formula, space group, system, method, remark, result
orthorhombic barium monosilicide, No. 63, "(001)-oriented surface, 10.4 Å thick film", SCAN, -, vacuum work function 2.5 eV
tetragonal InAg3 intermetallic, No. 139, -, PBE, -, a-axis length 4.227 Å; c-axis lattice parameter 8.502 Å; mass density 9.585 g/cm³; average distance from each atom to its closest neighbor 2.989 Å; shortest interatomic contact 2.989 Å
orthorhombic FeGeSi, No. 46, "(010)-oriented surface, 11.4 Å thick film", PBEsol, -, calculated energy band gap 0.0 eV
monoclinic C5Si4Sn, No. 8, "neutral interstitial F atom (F(i)), 30 atoms per supercell, pure elements as reference", r2SCAN, doubtful: it includes the strain energy of another functional's geometry, formation energy 1.3 eV
orthorhombic Al2AsInP2, No. 44, "(100)-oriented surface, 6.0 Å thick film", PBEsol, -, average distance from each atom to its closest neighbor 2.394 Å; film thickness measured between the outermost atomic centers 4.717 Å; shortest interatomic contact 2.327 Å
monoclinic chromium(II) bromide, No. 12, -, HSE06, not the ground state, magnetic moment 1.3 Bohr magnetons per atom
CdAs, Pbca, "(001) surface, 8.2 Å film", SevenNet-l3i5+D3(BJ) (machine-learned potential), -, surface energy per unit area 0.6 J m-2
AlNZr2 MAX phase, -, "Ge at the Al position (GeAl), Ge doping level: 25%", r2SCAN, -, density of states within about 0.4 eV of the Fermi energy 0.376 states/eV per atom